ZrTi2Si (P42/n) | r2SCAN meta-GGA | net magnetic moment 0.00 μB/atom
LaVF7 (P21) | r²SCAN+U+rVV10 (remark: the magnetic order is undecided) | net magnetic moment 0.11 μB/atom
orthorhombic dibarium silicate (Pnma) | r2SCAN meta-GGA | net magnetic moment 0.00 μB/atom
TiNbAsSe (Pmc21) | GGA-PBEsol | net magnetic moment 0.00 μB/atom
iron indium gallium oxide (FeIn₂GaO₆) (Pmma) | r²SCAN+U+rVV10 | net magnetic moment 0.00 μB/atom
nickel zirconium selenide (NiZrSe₅) (Pmn2₁) | HSE06+D3 (remark: the magnetic order is undecided) | net magnetic moment 0.00 μB/atom
ytterbium dibromide (YbBr₂) (P3̄m1) | r²SCAN+rVV10 | net magnetic moment 0.00 μB/atom
Ca₂Al₂SiO₆(OH)₂ (I4̄2m) | r2SCAN meta-GGA | net magnetic moment 0.00 μB/atom
lithium aluminum titanium selenide (LiAlTiSe₄) (I4̄) | HSEsol | net magnetic moment 0.00 μB/atom
VPd₅ intermetallic (Cmmm) | GGA-PBEsol (remark: the magnetic order is undecided) | net magnetic moment 0.10 μB/atom
copper iron scandium oxide (CuFeSc₂O₅) (Pna2₁) | r²SCAN+U (remark: the magnetic order is undecided) | net magnetic moment 0.00 μB/atom
magnesium oxide (Mg₂O) (P6̄m2) | r2SCAN meta-GGA | net magnetic moment 0.00 μB/atom
yttrium chromium sulfide (YCrS₃) (R3c) | r2SCAN meta-GGA | net magnetic moment 0.60 μB/atom
Ga₂AlSbTe₆ (P1̄) | r²SCAN+rVV10 | net magnetic moment 0.00 μB/atom
Cu₂NiGeS₄ (Fmm2) | r2SCAN meta-GGA (remark: the magnetic order is undecided) | net magnetic moment 0.00 μB/atom
ordered Cs₀.₅Rb₀.₅Au (Amm2) | r2SCAN meta-GGA | net magnetic moment 0.00 μB/atom
aluminum molybdenum telluride (Al₂MoTe₄) (Cmcm) | r²SCAN+rVV10 | net magnetic moment 0.00 μB/atom
BaMgCo2N2 (P42/mcm) | r2SCAN meta-GGA | net magnetic moment 0.00 μB/atom
gadolinium molybdenum oxide (Gd₂MoO₅) (P6₃/mmc) | r2SCAN meta-GGA | net magnetic moment 0.00 μB/atom
FrNdCdPo₂Te (Cmcm) | r²SCAN+rVV10 (remark: 4f moments left out) | net magnetic moment 0.00 μB/atom
Y₆O₈(O₂) (C2/m) | r2SCAN meta-GGA | net magnetic moment 0.00 μB/atom
silicon dioxide (SiO₂) (P2₁3) | r²SCAN0 | net magnetic moment 0.00 μB/atom
ZnGeF₄ (Cc) | r2SCAN meta-GGA | net magnetic moment 0.00 μB/atom
barium nickel iron nitride (BaNi₂Fe₂N₄) (C2/c) | r2SCAN meta-GGA | net magnetic moment 0.00 μB/atom